Calculated properties

| Compound | System | Functional | Remark | Arithmetic mean of the H-O ICOHP over added H atoms bonded to 1 O [eV] | ICOBI-derived mean bond order of H–O bonds formed by added H having 1 O in the first coordination shell |
|---|---|---|---|---|---|
| anatase TiO2(001) with 5.5 HCl per nm² adsorbed on the clean surface | 1.28 nm² cell | r2SCAN+rVV10 | a rebuilt layer, which a real surface needn't reach; from a provisional projection; the starting surface has a lower form | -8.87 | 0.72 |
| α-quartz SiO2(0001), first with 9.7 F per nm², then with 4.2 HF per nm² adsorbed on top | 1.44 nm² cell | r2SCAN+rVV10 | a rebuilt layer, which a real surface needn't reach; from a provisional projection | -9.27 | 0.74 |